rev-vdW-DF2 gives a 2D sheet of orthorhombic Cr2SbBr2I in Pmm2, orthorhombic (1 monolayer) a net spin moment of 1.12 Bohr magnetons per atom.
DFT (PBE) gives the orthorhombic CoNi3B2 (110) surface in Fmm2, orthorhombic (5.4 Å thick film) a net spin moment of 0.15 Bohr magnetons per atom.
DFT (PBEsol) predicts that a (001) slab of nickel (Ni) (5.2 Å thick film) has a net spin moment of 0.70 Bohr magnetons per atom.
DFT (PBEsol) predicts that hexagonal iron monoantimonide (FeSb) in P6_3/mmc, hexagonal has a net spin moment of 0.57 Bohr magnetons per atom.
DFT (PBEsol) predicts that CoPtCu in P3m1 has a net spin moment of 0.65 Bohr magnetons per atom.
WC gives the tetragonal CoCu2 (100) surface in I4/mmm, tetragonal (6.1 Å thick film) a net spin moment of 0.55 Bohr magnetons per atom.
DFT (LDA) gives tetragonal Co2PtAl in I4/mmm, tetragonal a net spin moment of 0.67 Bohr magnetons per atom.
DFT (PBEsol) predicts that the orthorhombic Co2Ni3 (001) surface in Immm, orthorhombic (6.1 Å thick film) has a net spin moment of 1.15 Bohr magnetons per atom.
DFT (PBEsol) gives the hexagonal CoCu (11-20) surface in P-6m2, hexagonal (4.9 Å thick film) a net spin moment of 0.90 Bohr magnetons per atom.
rev-vdW-DF2 gives orthorhombic FeAlO2Cl2 in Pmm2, orthorhombic (remark: not the ground state) a net spin moment of 0.68 Bohr magnetons per atom.
rev-vdW-DF2 predicts that a (110) surface slab of rhodium (Rh) (thickness of about 8 Å, with substitution of the outermost Rh by Ni) has a net spin moment of 0.36 Bohr magnetons per atom.
DFT (PBE) gives the (010) surface of Co4Pd in Immm (7.1 Å film) a net spin moment of 1.50 Bohr magnetons per atom.
DFT (LDA) predicts that the trigonal MnHgSeTe (11-20) surface in P3m1, trigonal (4.4 Å thick film) (remark: not the ground state) has a net spin moment of 1.25 Bohr magnetons per atom.
hybrid DFT (HSE06) predicts that TbVO4 in I41/amd has a net spin moment of 1.00 Bohr magnetons per atom.
DFT (PBEsol) predicts that monoclinic CaMgMn3O8 in Cm, monoclinic has a net spin moment of 0.69 Bohr magnetons per atom.
DFT (PBE) predicts that orthorhombic Cu2AlInF8 in Immm, orthorhombic has a net spin moment of 0.01 Bohr magnetons per atom.
PW91 predicts that cubic Ni4SiGeO8 in F-43m, cubic has a net spin moment of 0.57 Bohr magnetons per atom.
DFT (PBEsol) gives the full-Heusler MnCo2Si (110) surface (5.9 Å thick film) a net spin moment of 1.05 Bohr magnetons per atom.
DFT (PBEsol) gives a (110) surface slab of iron rhodium (FeRh) (~11 Å thick) a net spin moment of 2.12 Bohr magnetons per atom.
DFT (PBEsol) gives the hexagonal MnZnO2 (11-20) surface in P-6m2, hexagonal (3.6 Å thick film) (remark: not the ground state) a net spin moment of 1.23 Bohr magnetons per atom.
DFT (LDA) predicts that the B2 MnPd (110) surface (17.4 Å thick film) (remark: not the ground state) has a net spin moment of 2.18 Bohr magnetons per atom.
DFT (r2SCAN) gives the (111) surface of Fe3Ge in Pm-3m (6.3 Å film) a net spin moment of 1.95 Bohr magnetons per atom.
DFT (PBE) predicts that the tetragonal MnFeNi2 (100) surface in I-4m2, tetragonal (7.0 Å thick film) (remark: not the ground state) has a net spin moment of 1.85 Bohr magnetons per atom.
DFT (PBEsol) gives hexagonal RhCu in P-6m2, hexagonal (remark: doubtful) a net spin moment of 0.20 Bohr magnetons per atom.